PBE+D3(BJ) predicts that the point defect V_Se⁰ (site 1 of 3) in Hf2ZrSe6 (P-3m1) (36-atom simulation cell) has a mean outward shift of the defect site's first shell of neighbours of 0.054 Å and a largest shift of a host atom of 0.054 Å.

PBEsol+D3(BJ) predicts that a (11-20) slab of ordered Mg0.5Cd0.5Te (R3m) (film thickness 11.4 Å) has an electron affinity of 3.81 eV.